DFT results

Co$_3$Pd(100) surface [#44], 7.7 Å thick layer by DFT-PBE => vacuum work function 4.13 eV